{"formula": "C32H24N2O8Rh2", "sg": "C2/m, #12", "xc": "r2SCAN+rVV10", "energy separation ΔE to the next valence band [eV]": 0.00}
{"formula": "C12H15N7O2", "sg": "P21/m, #11", "xc": "r2SCAN+rVV10", "energy separation ΔE to the next valence band [eV]": 0.21}